- CrUI₆ (space group C2/m, monoclinic): r2SCAN+U+rVV10 electron effective mass along the c axis 1.1 m₀, b-axis electron effective mass 26 m₀
- Sc₄Ru₂Zn (space group R3̄m, rhombohedral): r2SCAN meta-GGA first-neighbor distance r(Sc–Ru) 2.70 Å, first-neighbor distance r(Sc–Zn) 2.83 Å
- La2MgHfO6 (space group P21/c): r2SCAN meta-GGA number of 2p electrons per oxygen atom in filled states 4.9, O 2p-band center vs. VBM (occupied states) -1.56 eV
- Rb₄InGe₃Br₁₂ (space group Im3̄m, cubic): r2SCAN+rVV10 average volume of rubidium atoms by Bader partitioning 31.8 Å3, average volume of indium atoms by Bader partitioning 18.4 Å3, average volume of germanium atoms by Bader partitioning 16.6 Å3, average volume of bromine atoms by Bader partitioning 38.8 Å3
- CaZrSb (space group I4/mmm, tetragonal): r2SCAN+rVV10 average volume of calcium atoms by Bader partitioning 15.1 Å3, average volume of zirconium atoms by Bader partitioning 21.6 Å3, average volume of antimony atoms by Bader partitioning 43.0 Å3
- Ti₄TaIr (space group C2/m, monoclinic): r2SCAN meta-GGA logarithmic volume derivative of the magnetic moment 3.90, bulk modulus B 162 GPa
- LaAgIn (space group P6̄m2, hexagonal): r2SCAN meta-GGA DOS(E_F) 0.58 per eV per atom
- CsK₂Cu₃As₂ (space group R3̄m, rhombohedral): r2SCAN+rVV10 formation energy -0.40 eV atom⁻¹
- perovskite cadmium titanium oxide (space group Pnma, orthorhombic): r2SCAN meta-GGA B_0 211 GPa; vs measured: bulk modulus 212 GPa (perovskite, adiabatic aggregate value)
- HoBr₂Cl (space group C2/m, monoclinic): r2SCAN+rVV10 electron effective mass at 15° from the a axis 0.99 m₀, b-axis electron effective mass 1.4 m₀, effective mass of electrons at an angle of 15° to the normal of the ab plane 1.7 m₀
- Y₄Mg₃Cu (space group P4/mmm, tetragonal): r2SCAN meta-GGA logarithmic volume derivative of the magnetic moment 0.74, bulk modulus B 48.0 GPa
- AuGe (space group Fddd): r2SCAN meta-GGA real part of the dielectric constant at a wavelength of 633 nm -24, absorptive part ε_2 of the complex permittivity for 633 nm light 22
- UCuGe (space group P6̄m2, hexagonal): r2SCAN meta-GGA ρλ figure of merit along the worst transport axis 33.1 ×10⁻¹⁶ Ω m², charge-current spin polarization P_j 74 %
- NaPbF₅ (space group C2/c, monoclinic): r2SCAN shifted to the HSE06 gap threshold energy for direct absorption of 1 per micrometer 5.40 eV, computed absorption threshold measured from the band-gap energy 0.51 eV, threshold energy for direct absorption of 10 per micrometer 5.80 eV, α at 589 nm (direct transitions only) 0.00 per μm, ideal solar cell efficiency for a 0.5 μm thick absorber with direct absorption only 0.0 %
- Y4GaN3 (space group P63/mmc): r2SCAN meta-GGA real part of the dielectric constant at a wavelength of 633 nm 0.79, absorptive part ε_2 of the complex permittivity for 633 nm light 6.3
- CsGaNpBr₆ (space group P312, trigonal): r2SCAN+rVV10 shifted to the HSE06 gap computed absorption threshold measured from the band-gap energy 0.06 eV, threshold energy for direct absorption of 10 per micrometer 2.08 eV, ideal solar cell efficiency for a 0.5 μm thick absorber with direct absorption only 12.2 %